Computed values

Q: What does GGA-PBEsol give for a 2D sheet of titanium diselenide (TiSe₂)?
A: The near-Fermi-level density of states (DOS, window half-width ≈ 0.2 eV) is 0.307 states/eV per atom and the mean 2D Young's modulus is 61.46 N/m.